crystal  space group  theory  density [g/cm³]  energy above competing phases [meV/atom]  cohesive energy [eV/atom]  states at Fermi level [per eV per atom]
beta-Ti3Au  Pm-3n  r2SCAN meta-GGA  8.61  -109  4.75  0.86